* diamond cubic Si (Fd-3m), Pt on Si's site next to interstitial O, charge +1, Cs symmetry, local vibrational mode: the 2nd highest of 2, mostly of atoms other than the defect's O: RPBE at r2SCAN's lattice harmonic wavenumber (64-site cell, one k-point) 580 cm-1
* β-Si$_{3}$N$_{4}$(0001) with 6.0 NH$_{2}$/nm² and 6.0 NH/nm², band of the antisymmetric Si-N stretch of NH bonded to two Si (one mode per cell) at the reacting site before the step N-H* + Hf(NEtMe)4 → N-Hf(NEtMe)3* + HNEtMe, 1.5 nm² supercell: PBEsol (remark: such values missed their lab check in r2SCAN+rVV10; less sure, as it couples to atoms that were held) harmonic wavenumber 929 cm-1